Formula & Space group & Theory & Remark & E$_{f}$ [eV/atom] \\
\hline
CdZnO2 & Cm & BLYP & doubtful: it includes the strain energy of another functional's geometry & -1.50 \\